| Formula | Method | Remark | Result |
|---|---|---|---|
| AlN(11-20)/Zn2PN3(100) | r2SCAN+rVV10 | - | work of separation 4.15 J/m²; shortest distance across 1.94 Å; interface dipole 0.642 eV |
| ScPt(110)/CrB4(001) | r2SCAN+rVV10 | - | work of separation 3.50 J/m²; shortest distance across 2.27 Å; contact potential -1.14 eV |
| R-3c Ba3W2O9(01-12) on Fm-3m Rb2PbCl6(110) | r2SCAN+rVV10 | - | work of separation 0.193 J/m²; shortest distance across 2.86 Å; interface dipole 0.313 eV |
| TiN(100)/SrTiO3(100) | r2SCAN+rVV10 | this method failed a lab check: work of separation | work of separation 1.57 J/m² |
| cubic CdS(100)/monoclinic Al2O3(100) | r2SCAN+rVV10 | - | work of separation 0.521 J/m²; shortest distance across 2.39 Å; interface dipole 0.340 eV |
| LiZnP(110)/Ge(110), fit 2 | r2SCAN+rVV10 | - | work of separation 1.42 J/m²; shortest distance across 2.42 Å; interface dipole -1.02 eV |
| RbCl(110)/ZrSe3(001) | r2SCAN+rVV10 | - | work of separation 0.206 J/m²; shortest distance across 3.52 Å; interface dipole -0.0859 eV |
| Ag(111)/ScAlO3(100), fit 3 | r2SCAN+rVV10 | this method failed a lab check: work of separation | work of separation 0.954 J/m² |
| Au(111) on ZnGa2O4(001) (spinel structure) | r2SCAN+rVV10 | this method failed a lab check: a work of adhesion's change between two substrates | work of separation 0.950 J/m²; work of adhesion (at most twice the metal's surface energy) 0.952 J/m²; contact angle 103 degrees |
| TaO2(100)/SrN6(011) | r2SCAN+rVV10 | this method failed a lab check: work of separation | work of separation 0.839 J/m² |
| LaGaO3(001)/NdRhO3(100) | r2SCAN+rVV10 | - | work of separation 3.38 J/m²; shortest distance across 1.98 Å; interface dipole 0.377 eV |
| SiSe2(110)/Sr3P4(110) | r2SCAN+rVV10 | - | work of separation 0.405 J/m²; shortest distance across 3.23 Å; interface dipole 0.322 eV |